[rev-vdW-DF2] SiH3N(CH3)2(ads) → SiH2N(CH3)2(ads) + H(ads) on WSi2(112) (tetragonal, Si termination, O precoverage 12.9 nm⁻²), slab cell with a surface area of 1.24 nm² (remark: this method missed its lab check on clean surfaces' barriers; the surface itself rearranges; may include a further rebuilding of the surface): forward activation barrier from the adsorbed reactant = 1.30 eV, difference in gas-referenced transition-state energy between the covered and clean surfaces (covered − clean) = 0.79 eV
[RPBE] oxygen vacancy near the interface between amorphous Al2O3 and SnO(001), 2.7 Å into the amorphous Al2O3 from interface 1, total charge 0, reaction: the O vacancy + H2 → 2 H on its cations (remark: one path at one site in one model; the products have a lower arrangement; not checked against measurements): energy of the reaction-path end point relative to the neutral site and H2 at infinite separation = -0.51 eV
[r²SCAN+rVV10 on rescaled r²SCAN geometries] Ta2N in P-31m, P trapped at a vacancy of Ta (remark: not checked against measurements; the lowest interstitial has a host atom off its site, which may take a high barrier to reach; in the undisturbed crystal it would dissolve less, bind to vacancies more strongly and perhaps move faster): log₁₀ cv for 50% P trapping at 100 °C (cv in vacancies per host atom) = -33.9, log₁₀ cv for 50% P trapping at 400 °C (cv in vacancies per host atom) = -19.0, log₁₀ cv for 50% P trapping at 800 °C (cv in vacancies per host atom) = -12.1
[DFT (r2SCAN)] α-Al2O3, copper interstitial defect, spin state with total moment 1 μB for defect charge 0 and 0 μB for defect charge -1, metastable form of the defect at charge -1 (remark: one charge is never the lowest (negative U); this method missed its lab check): (0/-) level relative to the valence band maximum = 6.45 eV, (0/-) level's depth below the conduction band minimum = 0.70 eV
[RPBE//rev-vdW-DF2] CH2CHCH adsorbed on the Al-terminated Ni2Al3(10-11) surface (remark: the same calculation in rev-vdW-DF2 missed its lab check): ΔE_form (ref. CH4(g) and H2(g)) = 2.99 eV
[r²SCAN + harmonic transition-state theory] Ni2Si in #62, chlorine hopping between interstitial positions, direction of minimum diffusion coefficient: [001] (remark: not checked against measurements; the small cell strains the interstitial, raising its energy; the small cell strains the saddle, raising its energy; an unconverged hop may be higher; most of the impurity would be trapped at vacancies, so a measured diffusivity would be lower): log₁₀[D(100 °C)/(m² s⁻¹)] = -17.7, log₁₀[D(400 °C)/(m² s⁻¹)] = -12.8, log₁₀[D(800 °C)/(m² s⁻¹)] = -10.6, diffusion activation energy Q (from the slope of the Arrhenius plot at 400 °C) = 0.81 eV, log10 of the diffusion pre-exponential factor D0 (m²/s) at 400 °C = -6.8
[rev-vdW-DF2] a bilayer of ZrSSe (Se-Zr-S from the bottom) on HfSe2 in AbC AcB stacking, sites lettered from the bottom, anions in capitals, strained to a common lattice (remark: not checked against measurements): electrostatic potential of the top vacuum region relative to the bottom one = 93.8 mV, rigid-layer shear mode frequency = 13.8 cm⁻¹, ω_LBM (rigid layers) = 31.6 cm⁻¹
[CCSD(T)//ωB97X-D3(BJ)] gas-phase dissociation RuCpH(CO) → RuH(CO) + Cp (remark: not checked against measurements; some of this molecule's thresholds have a large triples correction): bond dissociation energy D_0 = 4.02 eV
[r²SCAN ΔSCF on r²SCAN+rVV10 geometries] dried amorphous SiO2, with strained, exposed Si and 1.4 free OH per nm², C atom (bonded to 3 H and C; 0.4 Å below the adsorbate-free surface's top heavy atom; one of 2 alike) of intact adsorbed AlEt3, coverage 0.69 per nm² (remark: not checked against measurements; one small patch, and a learned potential made the glass; the surface is metastable, as it has a lower form; at best metastable, as a reacted form is lower): ΔBE(C 1s) vs. C bonded to 3 H and C in AlEt3(g) = -0.77 eV, initial-state effect on the C 1s BE shift relative to the C atom bonded to 3 H and C in AlEt3 vapor = 0.13 eV, final-state (screening) contribution to the C 1s binding-energy shift relative to C bonded to 3 H and C in gaseous AlEt3 = -0.90 eV
[DFT-PBEsol] interfacial diffusion of Mg at the Mo(110)/TiN(111) coincidence interface with Ti-terminated TiN, coincidence-site match of 14:13 surface cells, θ = 0.8°, TiN strain 0.2%, -2.7% (remark: the same calculation in r2SCAN missed its lab check; an idealized interface): Q = E_f + Em along [-111] (E_f = 0 if no defect must form) = 4.05 eV, Q = E_f + Em along [1-12] (E_f = 0 if no defect must form) = 4.05 eV, change in diffusion activation energy from bulk to boundary (direction of lowest activation energy) = -0.10 eV, effective boundary activation energy with segregation, Qgb + E_seg, minus the bulk activation energy (lowest-Q direction) = -0.11 eV
[DFT (LDA)] polar orthorhombic (Pca21) Hf0.5Zr0.5O2, (011) film at -2% biaxial strain, one quasi-random Hf16Zr16O64 cell, lowest unconstrained path found for polarization reversal in 32 formula units (remark: not checked against measurements; the path passes a structure below both polar states): polarisation switching barrier = 22.8 meV per formula unit
[HSE06 (relaxed in HSE06) + transition-state theory with r²SCAN prefactors] Cl occupying the oxygen site in amorphous 1:1:4 In-Ga-Zn oxide, avg. over sites (remark: a learned potential made the glass; not checked against measurements; a lower hop is often missed; one hop doesn't show how mobile it is): log10 of the lowest-barrier hop rate per second, charge +1, Cl moving to another site, at 100 °C = -5.3, log10 of the lowest-barrier hop rate per second, charge +1, Cl moving to another site, at 250 °C = -0.1, log10 of the lowest-barrier hop rate per second, charge +1, Cl moving to another site, at 400 °C = 2.8
[ωB97M-V/SMD//B3LYP-D4] TS1 for Al–Sb cleavage by HF in the AlSb cluster model Al(OH)2(H2O)-SbH2 in aqueous solution, 3 further explicit waters, etchant at 1 mol/L, a path on which the metal first binds the new group; at this point: Al-F forms and H transfer: Al-F WBO (bond being formed) = 0.17
[PBEsol on r²SCAN+rVV10 geometries] wurtzite-type Zn0.67Mg0.33O(0001) capacitor with Al-terminated IrAl(001) electrodes at zero bias, film of 8 cation planes, ordered alloy, rarer cation arranged in zigzag chains, IrAl in the CsCl structure strained in-plane to the film, one polarization domain (remark: not checked against measurements; the electrode is strained by up to 6.2%; an interface reacted; a band edge is near the Fermi level in r2SCAN+rVV10, so carriers may spill into the film): through-thickness electric field in the film (positive along P, negative against it) = 3.2 MV/cm
[HSE06 on r²SCAN geometries] amorphous multicomponent oxide with In, Ga and Zn cations in a mole ratio of 2:3:1, O atom (bonded to 1 In, 1 Ga and 1 Zn; 3.64 Å from the defect) at an O vacancy (charge 0; the missing O was bonded to 2 In, 1 Ga and 1 Zn; nearest metals In at 1.9 Å, Ga at 2.2 Å, Zn at 2.4 Å, In at 2.8 Å and Ga at 3.5 Å) (remark: such values missed their lab check; a learned potential made the glass): oxygen-17 quadrupolar coupling C_Q = 3.71 MHz
[PBEsol on r²SCAN geometries] B2Zr in #191, solute Sn atoms, chemical potentials bounded by the elemental phases or spontaneous vacancy formation, competing compounds not considered (remark: not checked against measurements; may not be converged with the cell's size; this route is in doubt): activation energy for interstitial diffusion at equilibrium under Zr-rich conditions, referenced to the most stable site = 10.51 eV, activation energy for interstitial diffusion at equilibrium under B-rich conditions, referenced to the most stable site = 12.43 eV
[HSE06 on r²SCAN geometries] amorphous multicomponent oxide with In, Ga and Zn cations in a mole ratio of 1:3:6, O atom (bonded to 2 Ga and 2 Zn; 2.99 Å from the defect) at an O vacancy holding one H (charge -1; as H on metal; the missing O was bonded to 2 Ga and 2 Zn; nearest metals Zn at 1.8 Å, Zn at 2.2 Å, Ga at 2.7 Å, Ga at 3.1 Å and Ga at 3.4 Å) (remark: such values missed their lab check; a learned potential made the glass; it may ionize in a larger cell; metals trap two of the electrons, and in HSE06 such forms are almost never as stable as charge +1): oxygen-17 quadrupolar coupling C_Q = -2.84 MHz
[r²SCAN on r²SCAN+rVV10 geometries] vitreous La2O3, one He atom, energetically preferred site in one glass model, centered 2.8 Å from the nearest atom of the unperturbed network, closest approach He–La at 2.82 Å (remark: not checked against measurements; a learned potential made the glass): solution energy (relative to the free gas, negative if bound) = 0.09 eV
[hybrid DFT (HSE06)] V_N near the interfaces of Si3N4 on polar-terminated Al0.25Ga0.75N, a-Si3N4, 5.0 Å from interface 1 on metal-polar Al0.25Ga0.75N(0001), site with 3 Si neighbours (remark: one site in one model; includes a wider rearrangement of the stack; this method missed its lab check): Et − Ev (+1/0), Al0.25Ga0.75N = 2.62 eV, Ec − E(+1/0), Al0.25Ga0.75N = 1.10 eV, E(+1/0) − EV, with EV of amorphous Si3N4 = 2.08 eV, CTL (+1/0) depth below the a-Si3N4 CBM = 2.36 eV, Et − Ev (0/-1), Al0.25Ga0.75N = 3.21 eV, Ec − E(0/-1), Al0.25Ga0.75N = 0.51 eV
[LDA on rescaled PBEsol geometries] TiN in Fm-3m, (223) surface, unreconstructed, vicinal to Ti-ended (111), second lowest-energy edge termination in PBEsol at midway chemical potentials, whose least coordinated atom is Ti with 3 neighbours, with 0.33 more N atoms per period than the crystal and its terraces would have (remark: not checked against measurements): surface energy (chemical potentials midway between the pure elements' limits) = 3.98 J/m²
[optB88-vdW//rev-vdW-DF2] elementary step HCOOH* → HCO* + OH* over Ir(111) in the presence of 2.9 preadsorbed CH2CHCH2 species per nm², slab cell with a surface area of 1.03 nm² (remark: the same calculation in rev-vdW-DF2 missed its lab check on clean surfaces' barriers): forward activation barrier from the adsorbed reactant = 0.39 eV, Ea of the reverse step, with the products adsorbed apart as the reference = 0.38 eV, difference in gas-referenced transition-state energy between the covered and clean surfaces (covered − clean) = 0.07 eV
[DFT (r2SCAN)] Ge dangling bond backed by two Si and one Ge near the interface of SiO2 on relaxed Si0.5Ge0.5(001), 0.5 Å into the Si0.5Ge0.5 from interface 2, total charge -1, reaction: Ge-H + H in a bond of the channel → bare Ge + H2 (remark: one path at one site in one model; the bonds that change differ from those named; may include a change elsewhere in the stack; the same calculation in HSE06 missed its lab check): activation energy of the forward reaction = 0.99 eV, ETS − EFS = 1.39 eV, reaction energy ΔEr (EFS − EIS) = -0.40 eV
[rev-vdW-DF2] GaAs(110) surface with each top-layer Ga capped by one OH and each top-layer As by one H, band of the symmetric Si-C stretch of CH3 bonded to Si (one mode per cell) at the reacting site after the step O-H* + SiMe3(NMe2) → O-SiMe3* + HNMe2, 1.4 nm² per periodic cell (remark: the product may have lower forms): mean bond length ⟨r⟩ of the stretching bonds = 1.881 Å
[hybrid DFT (HSE06)] wurtzite GaN, rhodium incorporated on the gallium sublattice, charge -1, spin 3/2, about C3v symmetry, nucleus: Ga with 4 N at 1.95 Å, 5.19 Å from the atom with the most spin: ⁶⁹Ga nuclear quadrupole coupling eQV_zz/h = -0.43 MHz, Voronoi spin population of the atom = 0.002 electrons, site-projected net spin of s character (PAW sphere) = 0.001 electrons, p-projected spin magnetization within the atom's PAW sphere = 0.002 electrons